| Formula | System | Functional | Remark | Result |
|---|---|---|---|---|
| amorphous Al2O3 on amorphous SiO2 | O atom (bonded to 1 Si at 1.63 Å and 2 Al at 1.87 to 1.88 Å; 2.5 Å from the defect's centre; 1.1 Å into the amorphous Al2O3 from the interface) at an O vacancy with added F (charge +1; 0.3 Å into the amorphous Al2O3 from the interface) in a stack | PBEsol ΔSCF on HSE06 geometries | atoms' shifts narrowly missed their lab check; one small model of the interface; includes a wider rearrangement of the stack | core-level O 1s binding-energy shift (relative to the same atom without the defect) 1.38 eV; initial-state part of the O 1s shift (relative to the same atom without the defect) 1.26 eV; final-state (screening) part of the O 1s shift (relative to the same atom without the defect) 0.12 eV |
| a-InGaZnO4 (6.9 OH/nm²) | O atom (in HOZn; bonded to H and Zn, and to Zn of the surface) of the adsorbed product of the step O-ZnEt* + H2O → O-Zn(OH)* + C2H6 (earlier: ZnEt2 binds at O-H and loses Et as C2H6), coverage 0.86 per nm² | HSE06 ΔSCF on r²SCAN+rVV10 geometries | not checked against measurements; one small patch, and a learned potential made the glass; the surface is metastable, as it has a lower form; the product may have lower forms | core-level O 1s binding-energy shift (relative to O bonded to 2 H in gaseous H2O) -3.20 eV |
| amorphous oxide of In and Zn in the atomic ratio 1:2 | O atom (neighbours Zn at 1.99 Å (which has 4 O), In at 2.09 Å (5 O), In at 2.18 Å (6 O)), defect-free, quenched sample 1 | r²SCAN ΔSCF | not checked against measurements; a learned potential made the glass | core-level O 1s binding-energy shift (relative to its element's mean in the defect-free film) -0.40 eV |
| hydroxylated α-Al2O3(0001) surface with 15.3 bridging OH groups per nm² | O atom (bonded to C and Hf; one of 4 alike) of intact adsorbed Hf(OiPr)4, coverage 0.73 per nm² | PBEsol ΔSCF on r²SCAN+rVV10 geometries | not checked against measurements | core-level O 1s binding-energy shift (relative to O bonded to C and Hf in gaseous Hf(OiPr)4) -0.72 eV |
| amorphous InGaZnO4 capped with amorphous SiO2 | O atom (bonded to 1 Si at 1.59 Å and 1 In at 2.00 Å with an angle of 144°; 2.6 Å from the defect's centre; 1.1 Å into the amorphous SiO2 from the interface) at an O vacancy (charge +2; 1.3 Å into the amorphous InGaZnO4 from the interface) in a stack | PBEsol ΔSCF on HSE06 geometries | atoms' shifts narrowly missed their lab check; one small model of the interface; includes a wider rearrangement of the stack; atoms move off their sites; includes this model's interface dipole; not converged with the cell's size | core-level O 1s binding-energy shift (relative to the mean line inside the amorphous InGaZnO4 without the defect) 0.53 eV; initial-state part of the O 1s shift (relative to the mean line inside the amorphous InGaZnO4 without the defect) -0.46 eV |
| bare Cu(111) | O atom (in OH; bonded to H, and to 3 Cu of the surface) of reacted H2O2 (split into 2 × OH (on Cu)), coverage 1.14 per nm² | r²SCAN ΔSCF on r²SCAN+rVV10 geometries | not checked against measurements; other products may be lower | core-level O 1s binding-energy shift (relative to O bonded to H and O in gaseous H2O2, after adding the adsorbate-free surface's work function) -4.87 eV; initial-state part of the O 1s shift (relative to O bonded to H and O in gaseous H2O2, after adding the adsorbate-free surface's work function) -0.59 eV; final-state (screening) part of the O 1s shift (relative to O bonded to H and O in gaseous H2O2, after adding the adsorbate-free surface's work function) -4.28 eV |
| monoclinic ZrO2(001) slab supported on non-crystalline SiO2 | O atom (bonded to 3 Zr at 2.04 to 2.15 Å; 1.8 Å into the monoclinic ZrO2 from the interface) in a stack | HSE06 ΔSCF | atoms' shifts narrowly missed their lab check; one small model of the interface | core-level O 1s binding-energy shift (relative to the mean line inside the monoclinic ZrO2) -0.09 eV |
| amorphous indium gallium zinc oxide with an atomic ratio of In:Ga:Zn = 3:1:1 | O atom (neighbours Ga at 1.87 Å (which has 4 O), Zn at 1.92 Å (4 O), In at 2.10 Å (5 O), Zn at 2.31 Å (4 O)), defect-free, quenched sample 3 | HSE06 ΔSCF on r²SCAN geometries | not checked against measurements; a learned potential made the glass | core-level O 1s binding-energy shift (relative to its element's mean in the defect-free film) 0.66 eV |
| SiO2 layer on the (001) surface of silicon | O atom (bonded to 2 Si at 1.63 Å with an angle of 130°; 3.1 Å from the defect's centre; 2.9 Å into the amorphous SiO2 from the interface) at a Si dangling bond (backed by three Si, a model of the Pb1 centre) with added NH2 (charge 0; 0.6 Å into the amorphous SiO2 from the interface) in a stack | r²SCAN ΔSCF on HSE06 geometries | atoms' shifts narrowly missed their lab check; one small model of the interface | core-level O 1s binding-energy shift (relative to the same atom without the defect) 0.10 eV |
| amorphous InGaZn4O7 capped with amorphous Al2O3 | O atom (bonded to 1 H at 0.96 Å, 2 Zn at 1.96 to 2.09 Å and 1 In at 2.22 Å; bonded to the added H; 2.9 Å into the amorphous InGaZn4O7 from the interface) at Si on Zn's site with added H (charge +3; 2.3 Å into the amorphous InGaZn4O7 from the interface) in a stack | HSE06 ΔSCF | atoms' shifts narrowly missed their lab check; one small model of the interface; includes a wider rearrangement of the stack | core-level O 1s binding-energy shift (relative to the mean line inside the amorphous InGaZn4O7 without the defect) 2.37 eV |
| monoclinic HfO2(001) on amorphous SiO2 | O atom (bonded to 1 H at 0.96 Å and 3 Hf at 2.18 to 2.28 Å; bonded to the added H; 4.5 Å into the monoclinic HfO2 from the interface) at interstitial H (charge +1; 4.8 Å into the monoclinic HfO2 from the interface) in a stack | r²SCAN ΔSCF on HSE06 geometries | atoms' shifts narrowly missed their lab check; one small model of the interface | core-level O 1s binding-energy shift (relative to the mean line inside the monoclinic HfO2 without the defect) 2.31 eV |
| fluorinated monoclinic HfO2(-111), with 18.3 F per nm² | O atom (bonded to H and C; donating an H bond to F, donating an H bond to O) of intact adsorbed hexafluoroacetylacetone (enol), coverage 0.76 per nm² | PBEsol ΔSCF on r²SCAN+rVV10 geometries | not checked against measurements; the surface is metastable, as it has a lower form; a bond of the surface opens | core-level O 1s binding-energy shift (relative to O bonded to H and C in gaseous Hhfac) 0.07 eV |
| amorphous oxide of In and Ga in the atomic ratio 1:1 | O atom (neighbours Ga at 1.83 Å (which has 4 O), Ga at 1.87 Å (4 O), In at 2.09 Å (5 O)), defect-free, quenched sample 3 | HSE06 ΔSCF on r²SCAN geometries | not checked against measurements; a learned potential made the glass | core-level O 1s binding-energy shift (relative to its element's mean in the defect-free film) 0.42 eV |
| amorphous indium gallium zinc oxide with an atomic ratio of In:Ga:Zn = 1:1:4 | O atom (neighbours Ga at 1.84 Å (which has 3 O), Zn at 1.96 Å (4 O), In at 2.07 Å (6 O); 3.0 Å from the defect) at an O vacancy (charge 0; the missing O was bonded to 1 Ga and 2 Zn; nearest metals Zn at 1.5 Å, Ga at 1.6 Å, Zn at 1.8 Å, Zn at 3.4 Å and In at 3.6 Å) | HSE06 ΔSCF on r²SCAN geometries | not checked against measurements; a learned potential made the glass | core-level O 1s binding-energy shift (relative to its element's mean in the defect-free film) -0.57 eV |
| amorphous Ga-Zn oxide (Ga:Zn = 1:5) | O atom (of a hydroxyl; neighbours Zn at 1.97 Å (which has 4 O), Zn at 2.05 Å (4 O), Zn at 2.06 Å (4 O); H at 0.980 Å; 0.98 Å from the defect) at interstitial H (charge -1; as a hydroxyl; nearest metals Zn at 2.5 Å, Zn at 2.6 Å, Zn at 2.7 Å, Zn at 3.0 Å and Zn at 3.0 Å) | LAK ΔSCF on r²SCAN geometries | a learned potential made the glass; it may ionize in a larger cell; metals trap two of the electrons, and in HSE06 such forms are almost never as stable as charge +1; without the cell's charged background, about 0.2 eV higher per unit of positive charge | core-level O 1s binding-energy shift (relative to its element's mean in the defect-free film) 1.62 eV |
| amorphous In-Ga-Zn oxide (In:Ga:Zn = 2:1:1) | hydroxyl's O at interstitial H (charge -1; with two electrons trapped on metals) | HSE06 ΔSCF on r²SCAN geometries | a learned potential made the glass; without the cell's charged background, about 0.2 eV higher per unit of positive charge; most sites may ionize in a larger cell; some sites aren't minima in HSE06; most sites include a lasting rearrangement of the glass; most sites are probably less stable than at charge +1 | core-level O 1s binding-energy shift (relative to its element's mean in the defect-free film, mean over 27 sites) 1.13 eV; core-level O 1s binding-energy shift (relative to its element's mean in the defect-free film, lowest of 27 sites) 0.00 eV; core-level O 1s binding-energy shift (relative to its element's mean in the defect-free film, highest of 27 sites) 2.52 eV; core-level O 1s binding-energy shift (relative to its element's mean in the defect-free film, mean over the 5 sites where it's bonded to 2 In and 1 Zn) 1.11 eV; core-level O 1s binding-energy shift (relative to its element's mean in the defect-free film, mean over the 6 sites where it's bonded to 3 In) 1.19 eV; core-level O 1s binding-energy shift (relative to its element's mean in the defect-free film, mean over the 4 sites where it's bonded to 1 In and 1 Ga) 1.01 eV |
| amorphous indium gallium zinc oxide with an atomic ratio of In:Ga:Zn = 1:1:2 | O atom (of a hydroxyl; neighbours Zn at 2.01 Å (which has 4 O), Zn at 2.08 Å (5 O), In at 2.36 Å (6 O); H at 0.970 Å; 0.97 Å from the defect) at interstitial H (charge +1; as a hydroxyl; nearest metals Zn at 2.4 Å, Zn at 2.6 Å, Zn at 2.9 Å, In at 2.9 Å and In at 3.4 Å) | HSE06 ΔSCF on r²SCAN geometries | a learned potential made the glass; without the cell's charged background, about 0.2 eV higher per unit of positive charge | core-level O 1s binding-energy shift (relative to its element's mean in the defect-free film) 2.02 eV |
| amorphous In-Ga-Zn oxide (In:Ga:Zn = 2:2:1) | O atom (neighbours In at 2.08 Å (which has 5 O), In at 2.08 Å (6 O), In at 2.11 Å (5 O); 2.6 Å from the defect) at interstitial H (charge -1; as H on metal; nearest metals In at 1.9 Å, In at 2.0 Å, Ga at 2.6 Å, Ga at 3.1 Å and In at 3.1 Å) | HSE06 ΔSCF on r²SCAN geometries | not checked against measurements; a learned potential made the glass; usually not the lowest form at this charge; without the cell's charged background, about 0.2 eV higher per unit of positive charge | core-level O 1s binding-energy shift (relative to its element's mean in the defect-free film) -0.58 eV |
| amorphous In-Ga oxide (In:Ga = 1:2) | O atom (neighbours Ga at 1.82 Å (which has 4 O), In at 2.13 Å (5 O), In at 2.15 Å (6 O)), defect-free, quenched sample 2 | r²SCAN ΔSCF | not checked against measurements; a learned potential made the glass | core-level O 1s binding-energy shift (relative to its element's mean in the defect-free film) -0.18 eV |
| (110) surface of molybdenum with a 2×1 superstructure of oxygen in threefold hollows at half-monolayer coverage | O atom (bonded to C and Al, and to 2 Mo of the surface) of intact adsorbed AlMe2(OiPr), coverage 0.89 per nm² | RPBE ΔSCF on r²SCAN+rVV10 geometries | not checked against measurements; at best metastable, as a reacted form is lower | core-level O 1s binding-energy shift (relative to O bonded to C and Al in gaseous AlMe2(OiPr), after adding the adsorbate-free surface's work function) -0.11 eV |
| amorphous In3GaZn2O8 capped with amorphous Al2O3 | O atom (bonded to 1 Zn at 1.95 Å and 2 In at 2.02 to 2.08 Å; 1.0 Å into the amorphous In3GaZn2O8 from the interface) in a stack | r²SCAN ΔSCF on HSE06 geometries | atoms' shifts narrowly missed their lab check; one small model of the interface | core-level O 1s binding-energy shift (relative to the mean line inside the amorphous In3GaZn2O8) -0.35 eV |
| amorphous indium gallium zinc oxide with an atomic ratio of In:Ga:Zn = 5:1:6 | O atom (of a hydroxyl; neighbours Zn at 1.99 Å (which has 4 O), Zn at 2.08 Å (4 O), In at 2.35 Å (6 O); H at 0.971 Å; 0.97 Å from the defect) at interstitial H (charge -1; as a hydroxyl; nearest metals Zn at 2.4 Å, Zn at 2.5 Å, In at 2.7 Å, Zn at 2.9 Å and Zn at 3.3 Å) | HSE06 ΔSCF on r²SCAN geometries | a learned potential made the glass; it may ionize in a larger cell; metals trap two of the electrons, and in HSE06 such forms are almost never as stable as charge +1; without the cell's charged background, about 0.2 eV higher per unit of positive charge | core-level O 1s binding-energy shift (relative to its element's mean in the defect-free film) 2.45 eV |
| amorphous indium gallium zinc oxide with an atomic ratio of In:Ga:Zn = 3:2:1 | O atom (neighbours Ga at 1.84 Å (which has 4 O), Zn at 2.14 Å (6 O), In at 2.27 Å (5 O), In at 2.31 Å (6 O); 3.29 Å from the defect) at an O vacancy (charge +2; the missing O was bonded to 2 In, 1 Ga and 1 Zn; nearest metals Zn at 2.5 Å, In at 2.8 Å, Ga at 2.8 Å, In at 3.3 Å and In at 3.5 Å) | HSE06 ΔSCF on r²SCAN geometries | not checked against measurements; a learned potential made the glass; includes a lasting rearrangement of the glass; without the cell's charged background, about 0.2 eV higher per unit of positive charge | core-level O 1s binding-energy shift (relative to its element's mean in the defect-free film) 0.22 eV |
| β-gallium oxide | substitutional tellurium on the oxygen site, charge 0, on the O site with 3 Ga at 1.84 to 1.94 Å, atom: O with 4 Ga at 1.90 to 2.13 Å, 2.9 Å from the defect | r²SCAN ΔSCF | such values missed their lab check | core-level O 1s binding-energy shift (relative to the same site in the perfect crystal) -0.47 eV; core-level O 1s binding-energy shift (relative to the mean over O's sites in the perfect crystal) -0.37 eV; initial-state part of the O 1s shift (relative to the same site in the perfect crystal) -0.30 eV; final-state (screening) part of the O 1s shift (relative to the same site in the perfect crystal) -0.17 eV |